First-principles data

crystal; case; method; remark; result
clean Cu(110); reaction Ru(EtCp)2 → Ru(EtCp)* + EtCp* (Ru(EtCp)2 = bis(ethylcyclopentadienyl)ruthenium), surface cell area 1.08 nm²; rev-vdW-DF2//r2SCAN+rVV10; "r2SCAN+rVV10 missed its lab check on barriers; the saddle covers only part of the step"; transition-state energy (relative to the separated reactants) 0.21 eV
clean Ru(0001); "reaction Ru(EtCp)2 → C14H17Ru* + H* (by C-H scission; Ru(EtCp)2 = bis(ethylcyclopentadienyl)ruthenium) at a full inhibitor layer of acetone (bound by acetone → C3H5O* + ½ H2; 4.4 per nm²), surface cell area 1.57 nm²"; optB88-vdW//r2SCAN+rVV10; "not checked against measurements; a spectator ligand has slipped on or left its metal; an unconfirmed saddle; the inhibitors move aside, over an unknown barrier"; "transition-state energy (relative to the separated reactants) 2.16 eV; activation barrier (from the adsorbed state) 3.10 eV; shift of the transition-state energy by the inhibitor (inhibited less uninhibited surface, each at its best site) 3.84 eV"
a-HfO2 with a surface OH coverage of 6.7 per nm²; "reaction O-H* + HfCl4 → O-HfCl3* + HCl at a full inhibitor layer of pinacolborane (bound by HBpin + H* → BC6H12O2* + H2; 3.3 per nm²), less one molecule per cell,, surface cell area 1.19 nm²"; r2SCAN+rVV10; "not checked against measurements; one patch of a glass that a learned potential made; the top may be a constrained point on the way into the layer"; "transition-state energy (relative to the separated reactants) -0.58 eV; shift of the transition-state energy by the inhibitor (inhibited less uninhibited surface, each at its best site) 1.06 eV"
bare W(110); "reaction Hf(NMe2)4 → C8H23HfN4* + H* (by C-H scission; Hf(NMe2)4 = tetrakis(dimethylamido)hafnium) at a full inhibitor layer of pentanenitrile (bound by BuCN → C5H8N* + ½ H2; 2.7 per nm²), less one molecule per cell,, 1.48 nm² cell"; optB88-vdW//r2SCAN+rVV10; "not checked against measurements; an unconfirmed saddle"; "transition-state energy (relative to the separated reactants) -0.53 eV; shift of the transition-state energy by the inhibitor (inhibited less uninhibited surface, each at its best site) 2.40 eV"
TiN(100) (clean surface); "reaction [C5H8N]* + Ru(EtCp)2 → EtCp* + [C5H8N]Ru(EtCp)* (Ru(EtCp)2 = bis(ethylcyclopentadienyl)ruthenium) at a full inhibitor layer of pentanenitrile (bound by BuCN → C5H8N* + ½ H2; 2.8 per nm²), less one molecule per cell,, surface cell area 1.78 nm²"; rev-vdW-DF2//r2SCAN+rVV10; "not checked against measurements; from a constrained structure, not a true saddle; its electronic state is in doubt; the constraint may raise the top"; "transition-state energy (relative to the separated reactants) 1.73 eV; activation barrier (from the adsorbed state) 2.98 eV"